(101)-oriented alpha-cristobalite SiO2 with 4.9 Q3 Si-OH surface sites per nm², gain peak (mostly the Si-O stretch of O bonded to Hf and Si) in the infrared difference spectrum (after less before, reacting groups only, field normal to the surface, 20 cm-1 line width) of the step O-HfCl3* + H → O-HfCl2* + HCl (earlier: HfCl4 binds at O-H and loses Cl as HCl), computational cell 1.6 nm² in area | r2SCAN+rVV10 (remark: such values missed their lab check in r2SCAN+rVV10; the product may have lower forms) | ω_harm 1044 cm^-1
cubic Y2O3 (space group Ia-3), F on O's site next to Si on Y's site, charge +2, C1 symmetry, local vibrational mode: the 2nd highest of 4 | RPBE at r2SCAN's lattice (remark: its lab check passed, but had no case like this) | harmonic vibrational wavenumber 756 cm^-1
β-Si3N4(0001) with 6.0 NH2 and 6.0 NH per nm², band of the symmetric Si-N stretch of NH bonded to two Si (mixed with the antisymmetric Si-O stretch of O bonded to C and Si; the lower in wavenumber of 2 such; one mode per cell) at the reacting site after the step N-H* + Si(nPr)(OMe)3 → N-Si(nPr)(OMe)2* + MeOH, 1.5 nm² cell | rev-vdW-DF2 (remark: such values missed their lab check in r2SCAN+rVV10; the product may have lower forms) | ω_harm 751 cm^-1
bare Ru(0001), band of the umbrella of CH3 bonded to C (one mode per cell) at the reacting site before the step Et* → CH2=CH2* + H* (earlier: Et is adsorbed alone), 1.0 nm² cell | r2SCAN+rVV10 (remark: such values missed their lab check in r2SCAN+rVV10) | ω_harm 1377 cm^-1 | harmonic band position after H → D exchange 1075 cm^-1
bixbyite indium oxide (space group Ia-3), defect pair of the O self-interstitial and a Sn atom occupying an In lattice site, charge +1, C1 symmetry, local vibrational mode: the only one found about its light atoms, mainly a stretch of O-O | RPBE at r2SCAN's lattice (remark: its lab check passed, but had no case like this) | harmonic vibrational wavenumber 895 cm^-1
OH-terminated 4H-SiC(0001) (one OH per surface Si atom), band of the bend of OH bonded to Hf and Si (2 modes per cell) at the reacting site after the step O-H* + HfCl4 → O-HfCl3* + HCl, computational cell 1.0 nm² in area | r2SCAN+rVV10 (remark: an idealized termination; the product may have lower forms) | intensity-weighted mean harmonic frequency 1114 cm^-1 | harmonic band position after H → D exchange 838 cm^-1
zinc blende gallium arsenide, defect pair of H at an interstitial site and a Se atom occupying an As lattice site, charge 0, C3v symmetry, local vibrational mode: the highest of 2, mainly a stretch of Ga-H | HSE06 at r2SCAN's lattice | harmonic frequency calculated in the 64-atom host supercell with one k-point 1689 cm^-1
clean Ir(111) surface, band of the rock of CH3 bonded to N (the 2nd highest in wavenumber of 4 such; one mode per cell) at the reacting site after the step Hf(NMe2)4 → Hf(NMe2)3* + NMe2*, computational cell 1.0 nm² in area | r2SCAN+rVV10 (remark: such values missed their lab check in r2SCAN+rVV10; the product may have lower forms) | ω_harm 1193 cm^-1 | harmonic band position after H → D exchange 1043 cm^-1
periclase (magnesium oxide), defect pair of a Li atom occupying a Mg lattice site and a B atom occupying a Mg lattice site, charge 0, Cs symmetry, local vibrational mode: the 2nd highest of 4 | RPBE at r2SCAN's lattice (remark: its lab check passed, but had no case like this) | harmonic vibrational wavenumber 1072 cm^-1
hydroxyl-terminated hexagonal La2O3(0001) with a surface OH density of 10.0 nm⁻², band of the bend of OH bonded to three La (mixed with the bend of OH bonded to two La; the 2nd highest in wavenumber of 3 such; 2 modes per cell) at the reacting site before the step O-H* + MoO2Cl2 → O-MoO2Cl* + HCl, computational cell 1.2 nm² in area | DFT-PBEsol (remark: such values missed their lab check in r2SCAN+rVV10; one of several forms of this termination) | intensity-weighted mean harmonic frequency 766 cm^-1
monoclinic gallium oxide, defect pair of a N atom occupying an O lattice site and a Li atom occupying a Ga lattice site, charge +2, at a 3-fold site of O and a 4-fold site of Ga, C1 symmetry, local vibrational mode: the highest of 3 | HSE06 at r2SCAN's lattice (remark: its lab check passed, but had no case like this) | harmonic frequency calculated in the 80-atom host supercell with one k-point 1187 cm^-1
otherwise H-saturated Si(111) surface, band of the antisymmetric deformation of SiH3 bonded to Si (2 modes per cell) at the reacting site after the step Si2H6(g) → Si2H5* + H* (at two neighbouring top atoms (bare Si and bare Si)), computational cell 1.2 nm² in area | DFT-PBEsol (remark: the product may have lower forms) | intensity-weighted mean harmonic frequency 890 cm^-1
2H-tungsten diselenide, defect pair of a vacant Se site and an O atom occupying a Se lattice site, 2H polytype, at the measured lattice, charge -1, Cs but nearly C3v symmetry, local vibrational mode: the 3rd highest of 3 | RPBE | harmonic vibrational wavenumber 462 cm^-1
hydroxylated (-111) surface of monoclinic HfO2 with 2.3 terminal OH/nm² and 2.3 bridging OH/nm², band of the bend of OH bonded to two Hf (the lower in wavenumber of 2 such; one mode per cell) at the reacting site before the step O-H* + AlMe3 → O-AlMe2* + CH4, computational cell 1.3 nm² in area | DFT-PBEsol (remark: such values missed their lab check in r2SCAN+rVV10) | ω_harm 1022 cm^-1
hydroxylated (0001) surface of α-Al2O3 at a bridging OH coverage of 15.3 nm⁻², band of the bend of OH bonded to two Al (the 3rd highest in wavenumber of 4 such; 2 modes per cell) at the reacting site before the step Ru(chd)(CO)3 → Ru(chd)(CO)2* + CO (chd = 1,3-cyclohexadiene), computational cell 1.4 nm² in area | DFT-PBEsol (remark: such values missed their lab check in r2SCAN+rVV10; less sure, as it couples to atoms that were held) | intensity-weighted mean harmonic frequency 781 cm^-1
clean W(110) surface, band of the antisymmetric C-H stretch of CH2 bonded to C and Ru (2 modes per cell) at the reacting site after the step Ru(dmbd)(CO)3 → Ru(dmbd)(CO)2* + CO* (dmbd = 2,3-dimethylbutadiene), computational cell 1.1 nm² in area | rev-vdW-DF2 (remark: such values missed their lab check in r2SCAN+rVV10; the product may have lower forms) | intensity-weighted mean harmonic frequency 3117 cm^-1
wurtzite ZnO (space group P63mc), N on O's site next to interstitial Li, charge 0, Cs symmetry, local vibrational mode: the 2nd highest of 6 | RPBE at r2SCAN's lattice (remark: its lab check passed, but had no case like this) | harmonic vibrational wavenumber 622 cm^-1
clean Mo(110) surface, band of the up-and-down vibration of H bonded to three Mo (mixed with the in-plane vibration of H bonded to three Mo; one mode per cell) at the reacting site before the step Me* + H* → CH4 (earlier: CH4 dissociates at a bond to H), computational cell 1.1 nm² in area | r2SCAN+rVV10 (remark: such values missed their lab check in r2SCAN+rVV10) | ω_harm 1146 cm^-1 | harmonic band position after H → D exchange 811 cm^-1
zinc blende aluminum arsenide, defect pair of H at an interstitial site and a Te atom occupying an As lattice site, charge 0, C3v symmetry, local vibrational mode: the highest of 2, mainly a stretch of Al-H | RPBE at r2SCAN's lattice | harmonic frequency calculated in the 64-atom host supercell with one k-point 1474 cm^-1
zinc blende indium phosphide (space group F-43m), defect pair of a vacant P site and a Be atom occupying an In lattice site, charge 0, Cs symmetry, local vibrational mode: the highest of 9 | RPBE at r2SCAN's lattice | harmonic frequency calculated in the 64-atom host supercell with one k-point 579 cm^-1
C-type scandium oxide, defect pair of a vacant Sc site and an Al atom occupying a Sc lattice site, charge 0, C1 symmetry, local vibrational mode: the highest of 2 found about its light atoms, mainly a stretch of O-O | RPBE at r2SCAN's lattice (remark: its lab check passed, but had no case like this) | harmonic vibrational wavenumber 1082 cm^-1
α-gallium nitride, defect pair of a Be atom occupying a Ga lattice site and an As atom occupying a N lattice site, charge +1, Cs symmetry, local vibrational mode: the 2nd highest of 7 | DFT-r2SCAN (remark: the structure may be metastable in r2SCAN; the structure changed as it relaxed; may lie within the host's longitudinal optical band) | harmonic vibrational wavenumber 750 cm^-1
rutile tin dioxide (space group P4_2/mnm), defect pair of a Zn atom occupying a Sn lattice site and a N atom occupying an O lattice site, charge +2, C1 symmetry, local vibrational mode: the highest of 2 found about its light atoms | HSE06 at r2SCAN's lattice (remark: its lab check passed, but had no case like this) | harmonic vibrational wavenumber 1119 cm^-1
ordered Hf0.5Zr0.5O2 (space group Pc), defect pair of a N atom occupying an O lattice site and a Mg atom occupying a Hf lattice site, polar orthorhombic phase, Hf and Zr in alternate (001) planes, charge +2, at a 3-fold site of O, C1 symmetry, local vibrational mode: the 2nd highest of 2, an asymmetric O-N-O stretch | DFT-r2SCAN (remark: its lab check passed, but had no case like this) | harmonic vibrational wavenumber 926 cm^-1 | harmonic wavenumber after ¹⁴N → ¹⁵N isotopic substitution at the defect N atom 907 cm^-1
amorphous InGaZnO4 with 6.9 OH per nm², band of the bend of NH bonded to C and Si (the lower in wavenumber of 2 such; one mode per cell) at the reacting site before the step O-SiH2(NHtBu)* + H2O → O-SiH2(OH)* + tBuNH2 (earlier: SiH2(NHtBu)2 binds at O-H and loses NHtBu as tBuNH2), 1.2 nm² cell | rev-vdW-DF2 (remark: such values missed their lab check in r2SCAN+rVV10; one small patch, and a learned potential made the glass) | ω_harm 859 cm^-1
clean monoclinic ZrO2(-111) surface, band of the antisymmetric deformation of CH3 bonded to Si (mixed with the antisymmetric deformation of CH3 bonded to N; 7 modes per cell) at the reacting site after the step SiMe3(NMe2) → SiMe3* + NMe2*, computational cell 1.3 nm² in area | rev-vdW-DF2 (remark: such values missed their lab check in r2SCAN+rVV10; the product may have lower forms) | intensity-weighted mean harmonic frequency 1405 cm^-1
diamond-cubic germanium, defect pair of O at an interstitial site and Ga at a substitutional site, at the measured lattice, charge -1, C1 but nearly Cs symmetry, local vibrational mode: the highest of 2, an asymmetric Ge-O-Ge stretch | DFT-PBEsol | harmonic frequency calculated in the 64-atom host supercell with one k-point 771 cm^-1
rutile germanium dioxide (space group P4_2/mnm), defect pair of a N atom occupying an O lattice site and a Ga atom occupying a Ge lattice site, charge +4, C1 symmetry, local vibrational mode: the 2nd highest of 2 found about its light atoms, mainly a stretch of O-N | PBEsol at r2SCAN's lattice (remark: its lab check passed, but had no case like this) | harmonic vibrational wavenumber 1166 cm^-1
cubic boron arsenide, defect pair of H at an interstitial site and a Be atom occupying a B lattice site, charge 0, Cs symmetry, local vibrational mode: the 2nd highest of 5, mainly a stretch of As-H | DFT-r2SCAN | harmonic vibrational wavenumber 1231 cm^-1 | harmonic frequency calculated in the 64-atom host supercell with one k-point 1188 cm^-1 | harmonic vibrational frequency of the deuterated defect (H → D) 913 cm^-1
zirconium silicate (space group I4_1/amd), defect pair of a P atom occupying a Si lattice site and a N atom occupying an O lattice site, charge -2, Cs symmetry, local vibrational mode: the 2nd highest of 3, in a phonon gap | DFT-r2SCAN (remark: its lab check passed, but had no case like this) | harmonic vibrational wavenumber 779 cm^-1
AlN(10-10) with OH and H coadsorbed one per site on all first-layer Al and N atoms respectively, band of the Hf-Cl stretch of Cl bonded to Hf (2 modes per cell) at the reacting site after the step O-H* + HfCl4 → O-HfCl3* + HCl, computational cell 0.9 nm² in area | DFT-PBEsol (remark: the product may have lower forms; less sure, as it couples to atoms that were held) | intensity-weighted mean harmonic frequency 333 cm^-1
clean Si0.25Ge0.75(001)-(2×1) surface, band of the Si-P stretch of PH2 bonded to Si (mixed with the motion of the slab's own bonds; one mode per cell) at the reacting site after the step PH3(g) → PH2* + H* (at the two atoms of one dimer (bare Si and bare Si)), computational cell 2.5 nm² in area | r2SCAN+rVV10 (remark: the product may have lower forms) | ω_harm 463 cm^-1